Simulation summary

| formula | system | functional | remark | result |
|---|---|---|---|---|
| the aqueous cleavage of the Si-O bond of Si(OH)3-OSi(OH)3 (a cluster model of SiO2) by H3PO4 with H3O⁺ | 3 further explicit waters, etchant at 1 mol/L, its parts already together, associative path | ωB97M-V/SMD//B3LYP-D4 | this method missed its lab check | ΔG‡(25 °C, largest rise from reactants or any earlier minimum) 65.2 kJ mol⁻¹; base-10 logarithm of the per-bond Eyring rate in s⁻¹ at 25 °C and a pre-associated etchant concentration of 1 mol L⁻¹ 1.4 |
| the reaction N2H4* → 2 NH2* on Mo(110) precovered with 3.6 Br per nm² | 1.12 nm² cell | harmonic transition-state theory on RPBE//rev-vdW-DF2 | any barrier to entering the layer is left out | log₁₀ of the reaction probability per gas-surface collision at 300 °C, without blocking by the layer -0.1 |